At the PBEsol level, SnGe7 (Amm2) shows a density of states within about 0.4 eV of the Fermi level of 0.069 states/eV per atom. According to PBEsol, TaNbN (Cm) has an energy of formation of -1.09 eV/atom. At the MACE-MPA-0 (machine-learned potential) level, a neutral La vacancy in LaSbTe (P4/nmm) (24-atom cell, from the pure elements) shows a defect formation energy of 5.39 eV. According to PBEsol, a (11-20)-oriented surface of BeGeAs2 (R3m) (7.7 Å slab) has a theoretical band gap of 0.34 eV.